First-principles data

DFT-r2SCAN predicts that a (1 0 0)-oriented surface of AlZn$_2$Pd$_5$ in I4/mmm (film thickness 6.0 Å) (remark: doubtful) has a density of states within about 0.2 eV of the Fermi level of 0.392 states/eV per atom.

DFT-PBEsol predicts that a (1 0 0)-oriented surface of SnAg$_3$La$_4$ in I4/mmm (film thickness 10.8 Å) has a density of states within about 0.2 eV of the Fermi level of 1.165 states/eV per atom.

DFT-PBEsol gives a (0001)-oriented surface of Ni$_2$Fe$_2$Mn in R$\bar{3}$m (film thickness 12.0 Å) a density of states within about 0.2 eV of the Fermi level of 1.516 states/eV per atom, a spin polarisation near the Fermi level of -6.13 % and a largest spin moment on one atom of 2.586 μB.

rMS-RPBEl predicts that a (0 0 1)-oriented surface of PtCaSi in P2$_1$3 (film thickness 12.6 Å) has a density of states within about 0.2 eV of the Fermi level of 0.463 states/eV per atom.